DFT results

- ThSi2-type YSi$_2$, (110) slab, 8.3 Å film: DFT-HSE06 (remark: doubtful: it includes the strain energy of another functional's geometry) surface energy 0.73 J/m²
- Hf$_5$PtZn$_4$ [P4/mmm], (101) slab, 9.7 Å film: r2SCAN+D3(BJ)-ATM+SOC (remark: doubtful: it includes the strain energy of another functional's geometry) surface energy 2.22 J/m²
- AuSnAs [C2], (100) surface, 16.7 Å film: PBEsol+D3(BJ)+SOC (remark: doubtful: it includes the strain energy of another functional's geometry) surface energy 0.72 J/m²
- RbNaCdO$_2$ [C2/c], (001) slab, 4.8 Å film: DFT-PBEsol surface energy 0.40 J/m²
- Pt$_4$In [Imma], (001) slab, 20.8 Å film: PET-OMat-S (machine-learned potential) surface energy 1.41 J/m²
- PtSbSe [Pmn2$_1$], (010) slab, 20.7 Å film: r2SCAN+SOC (remark: doubtful: it includes the strain energy of another functional's geometry) surface energy 1.26 J/m²
- TeO$_2$ [Fdd2], (100) slab, 9.7 Å film: DFT-PBEsol surface energy 0.68 J/m²
- PtPd2Ge4 [R-3m], (11-20) surface, 9.8 Å film: DFT-r2SCAN surface energy 0.98 J/m²
- RuB [Immm], (100) slab, 7.2 Å film: MACE-MPA-0 (machine-learned potential) surface energy 2.57 J/m²
- ZrRuAl [P-62m], (10-10) surface, 8.4 Å film: MS-B86bl (remark: doubtful: it includes the strain energy of another functional's geometry) surface energy 1.84 J/m²
- CsLiTlBi [R3m], (11$\bar{2}$0) slab, 4.9 Å film: DFT-PBEsol surface energy 0.30 J/m²
- ZrPdGe [Pnma], (001) slab, 15.4 Å film: r2SCAN+D3(BJ)-ATM surface energy 2.47 J/m²
- Ca2GeS4 [Fddd], (010) surface, 12.1 Å film: TM (remark: doubtful: it includes the strain energy of another functional's geometry) surface energy 0.70 J/m²
- In$_3$Se$_2$ [Fdd2], (100) slab, 6.1 Å film: DFT-HSE06 (remark: doubtful: it includes the strain energy of another functional's geometry) surface energy 0.16 J/m²
- La$_2$PtPd [R$\bar{3}$m], (11$\bar{2}$0) slab, 4.2 Å film: DFT-HSE06 (remark: doubtful: it includes the strain energy of another functional's geometry) surface energy 0.90 J/m²
- Cs2CuAuCl6 [I4/mmm], (100) surface, 10.7 Å film: DFT-HSE06 surface energy 0.09 J/m²
- Ta$_2$Fe$_3$Co [P6$_3$/mmc], (10$\bar{1}$0) slab, 4.1 Å film: HSE03 (remark: doubtful: it includes the strain energy of another functional's geometry) surface energy 2.50 J/m²
- Mg$_2$YNi [Cmcm], (001) slab, 12.3 Å film: r2SCAN+rVV10 (remark: doubtful: it includes the strain energy of another functional's geometry) surface energy 1.14 J/m²
- SrRhAs [P213], (001) surface, 9.7 Å film: DFT-HSE06 (remark: doubtful: it includes the strain energy of another functional's geometry) surface energy 1.03 J/m²
- YNi$_4$P$_2$ [P4$_2$/mnm], (001) slab, 7.1 Å film: DFT-r2SCAN surface energy 1.89 J/m²
- ordered GeS$_{0.5}$Se$_{0.25}$Te$_{0.25}$ [P2$_1$/m], (010) slab, 7.8 Å film: WC (remark: doubtful: it includes the strain energy of another functional's geometry) surface energy 0.26 J/m²
- Co$_3$Zn [P4/mmm], (110) slab, 3.6 Å film: DFT-HSE06 (remark: doubtful: it includes the strain energy of another functional's geometry) surface energy 1.48 J/m²
- RuPd2NiGe2 [P42/nmc], (001) surface, 6.4 Å film: PET-OMat-S (machine-learned potential) surface energy 1.07 J/m²
- Hf2Pt2GaBi [I-42d], (110) surface, 4.5 Å film: WC (remark: doubtful: it includes the strain energy of another functional's geometry) surface energy 1.68 J/m²
- PdCu$_4$Zn$_5$ [P4/mmm], (110) slab, 8.3 Å film: DFT-r2SCAN (remark: doubtful: the cells may differ in a second way, such as a distortion that only some of them made, so their differences needn't come from the stated change) surface energy 1.35 J/m²
- 4H-Ag, (11$\bar{2}$0) slab, 8.6 Å film: DFT-HSE06 (remark: doubtful: it includes the strain energy of another functional's geometry) surface energy 0.84 J/m²; vs observed: Ag (phase not stated): mean surface energy = 1.12 J/m² (at melting point)
- Pt$_3$Ag [R$\bar{3}$m], (11$\bar{2}$0) slab, 4.1 Å film: DFT-PBEsol surface energy 2.14 J/m²
- ordered In$_{0.75}$Ga$_{0.25}$As$_{0.25}$Sb$_{0.75}$ [R3m], (11$\bar{2}$0) slab, 8.9 Å film: DFT-PBEsol surface energy 0.44 J/m²
- SrAg2GeS4 [Pmn21], (110) surface, 10.6 Å film: SevenNet-l3i5 (machine-learned potential) surface energy 0.18 J/m²
- MnSn4Te5 [I4], (110) surface, 6.9 Å film: DFT-PBEsol (remark: not the ground state) surface energy 0.31 J/m²
- Sr2Ni4GeSi [P-3m1], (10-10) surface, 3.5 Å film: DFT-PBEsol surface energy 1.65 J/m²
- BaIrPtGa$_2$ [P4/nmm], (100) slab, 4.4 Å film: DFT-r2SCAN surface energy 0.98 J/m²